| Formula | Space group | Case | observed | Theory | Remark | Surface energy [J/m2] |
|---|---|---|---|---|---|---|
| WPt | P4/mmm | (101) surface, 11.4 Å film | - | r²SCAN | doubtful: it includes the strain energy of another functional's geometry | 2.44 |
| (010)-oriented IrPt surface | Pmmn | 9.6 Å thick film | - | GGA-PBE | doubtful: it includes the strain energy of another functional's geometry | 2.36 |
| (110)-oriented rock salt manganous oxide surface | Fm-3m | 7.9 Å thick film | - | rigid-ion Morse (force field) | not the ground state | 1.74 |
| (010)-oriented Sc2TiSiO7 surface | Cm | 4.4 Å thick film | - | rigid-ion Morse (force field) | - | 1.59 |
| (10-10)-oriented Pb2CdS2Se surface | P-3m1 | 10.7 Å thick film | - | PW91 | doubtful: it includes the strain energy of another functional's geometry | 0.35 |
| bcc Fe | Im-3m | (111) surface, 12.1 Å film | Fe (Im-3m): mean surface energy 1.95 J/m² | GGA-PBEsol | - | 3.22 |
| (001)-oriented Ir2Al9 surface | P21/c | 4.4 Å thick film | - | GGA-PBE | - | 1.58 |
| (11-20)-oriented ordered AlP0.75As0.25 surface | R3m | 3.9 Å thick film | - | GGA-PBE | - | 0.66 |
| (010)-oriented orthorhombic platinum monosilicide surface | - | 5.5 Å thick film | - | GGA-PBE | - | 1.39 |
| (110)-oriented NiAl4 surface | I4/m | 13.0 Å thick film | - | MEAM (force field) | - | 1.26 |
| (010)-oriented Mg2Zn4S3Te3 surface | Cm | 6.2 Å thick film | - | r²SCAN | - | 0.26 |
| (100)-oriented Mg3SSeTe surface | Imm2 | 10.7 Å thick film | - | PET-MAD-S 1.6 (machine-learned potential) | - | 0.49 |
| (001)-oriented W2Re surface | Fmmm | 13.3 Å thick film | - | GGA-PBE | doubtful: it includes the strain energy of another functional's geometry | 3.30 |
| FeNiB2 | P21/m | (010) surface, 7.5 Å film | - | PET-OMat-S (machine-learned potential) | - | 2.81 |
| La2YLuO6 | P3m1 | (11-20) surface, 5.6 Å film | - | SevenNet-0 (machine-learned potential) | - | 1.09 |
| (010)-oriented TaWO4 surface | Cmmm | 7.1 Å thick film | - | GGA-PBE | - | 1.12 |